Compound & Case & Method & Remark & ⁶⁹Ga isotropic hyperfine coupling [MHz] & Axial hyperfine coupling constant b of ⁶⁹Ga (with A∥ = a + 2b) [MHz] \\
\hline
hexagonal GaN & Va$_{\mathrm{Ga}}$-B$_{\mathrm{Ga}}$ complex, charge -1, spin 1, about C1 symmetry, nucleus: Ga with 4 N at 1.92 to 1.95 Å, 3.98 Å from the atom with the most spin & DD-PBE0 on HSE06 geometries & the isotropic part lacks core polarization & -45.9 & 1.59 \\